CdMgS2 (I-42d) was studied in BLYP (remark: doubtful: it includes the strain energy of another functional's geometry), where its formation enthalpy equals -1.14 eV/atom.

ZrTi2S3H3Br3 (Cm) was studied in rVV10, where its formation enthalpy equals -1.17 eV/atom.

Within DFT (PBEsol), Zr2Ti3Ir (R-3m) (remark: without LO-TO splitting) is found to have a highest Γ-point phonon frequency of 347 cm^-1.

Within r2SCAN meta-GGA, ZnMg3O4 (Imm2) is found to have a cell parameter a of 3.475 angstrom, a b-axis lattice constant of 8.460 angstrom, a unit-cell edge length c of 6.009 angstrom, a density ρ of 3.803 g/cc, a mean NN distance of 2.002 angstrom and a d_min(Zn–first shell) of 1.996 angstrom.

In the lab, unstrained CdS (sphalerite, F-43m) shows a band gap of 2.42 eV (298 K). zinc-blende CdS (F-43m) (+3% shear strain between [110] and [001]) was studied in r2SCANh, where its calculated minimum direct band gap equals 2.051 eV.

AlNiH6 (R-3) was studied in HSE06 hybrid DFT, where its minimum optical phonon frequency ω_min at the Γ point (imaginary modes negative) equals 192.7 cm^-1.

Li3K2I5 (C2/m) was studied in DFT (PBEsol), where its calculated VBM–CBM gap equals 3.87 eV.

Within DFT-LDA, BaBi2O6 (P-31m) is found to have a formation enthalpy of -1.61 eV/atom.

Within MACE-MPA-0 (machine-learned potential), Y2SiGeO7 (P2_1/m) is found to have a formation enthalpy of -3.06 eV/atom.

Within r2SCAN meta-GGA, TlKH2Br4 (I422) is found to have a mean atomic volume of 27.9 Å^3/atom.

K3Fr2Cl5 (C2/m) was studied in DFT (PBEsol), where its formation enthalpy equals -1.95 eV/atom.

GaLa2MgN (P4/mmm) was studied in r2SCAN-L, where its formation enthalpy equals -0.84 eV/atom.

ZrHfN2O (I4mm) was studied in DFT (PBEsol), where its calculated VBM–CBM gap equals 1.71 eV.

MnCoNi3 (Cm) was studied in DFT-LDA, where its net spin moment equals 0.92 μ_B/atom.

LuLiC2O6 (R-3) (+0.8% [0001] uniaxial strain) was studied in r2SCAN+D4 (remark: without LO-TO splitting), where its highest Γ-point phonon frequency equals 1449 cm^-1.

Within SCAN+rVV10, NbCoO3 (R-3) (remark: not the ground state) is found to have a net spin moment of 0.40 μ_B/atom.